DFT results

compound	symmetry	method	remark	maximum zone-center phonon frequency (no LO-TO splitting) [1/cm]
In3Al2P3As2	Imm2	PBEsol	without LO-TO splitting	407